DFT results

4H-SiC, Pt(Si), 4H host, defect with net charge +2 on the hexagonal silicon lattice site / DFT (PBEsol) (remark: from a small supercell, whose images affect the defect strongly) / distance from Pt to C (the 3 nearest C) 1.99 Å / stretching force constant between Pt and C (the 3 nearest C) 10.2 eV/Å² / distance from Pt to C (the 4th nearest C) 2.01 Å / stretching force constant between Pt and C (the 4th nearest C) 9.6 eV/Å²